Simulation summary

When a (2 0 1̄) slab of SrTi(PO₄)₂ (space group C2/c) (outermost layer a half-occupied layer of SrO₂, subsurface 2 O) is calculated with r2SCAN, the surface energy is 0.86 J/m2.

We ran r2SCAN on the (111) surface of B2 CoGa (space group Pm-3m) (ending in half a plane of Co over Ga) and found that its surface energy is 1.79 J/m2.

When a (0 0 1) slab of Cu₃AlSe₄ (space group I4̄2m) (outermost layer a half-occupied layer of Cu, subsurface 2 Se) is calculated with r2SCAN, the surface energy is 0.53 J/m2.

We ran r2SCAN on a (0001) slab of Nb₁₀Si₆C (space group P3̄1m) (outermost layer a half-occupied layer of Nb, subsurface Nb₃Si₃) and found that its surface energy is 2.12 J/m2.

When a (0 1 0) slab of Co(VO)₂(PO₄)₂ (space group P2₁/c) (outermost layer a half-occupied layer of O, subsurface V) is calculated with r2SCAN+U, the surface energy is 0.70 J/m2.

We ran r2SCAN+rVV10 on a (1 0 2) slab of ordered Mg₀.₂₅Zn₀.₇₅Te (space group I4̄2m) (outermost layer MgZn₃Te₄, subsurface MgZn₃Te₄) and found that its surface energy is 0.44 J/m2.

When a (0 0 1) slab of SrAu₂Ge₂ (space group I4/mmm) (outermost layer a half-occupied layer of Sr, subsurface Ge) is calculated with r2SCAN, the surface energy is 0.98 J/m2.

We ran r2SCAN on a (101̄1) slab of corundum-type indium oxide (space group R3̄c) (outermost layer O, subsurface In) and found that its surface energy is 1.71 J/m2.